First-principles data

monoclinic HfO2 in P21/c, Os on Hf's site, net spin 3 μB at charge +1 and 2 μB at charge 0 / HSE (remark: such values missed their lab check) / emission width at 0 K (electron capture at charge +1) 0.51 eV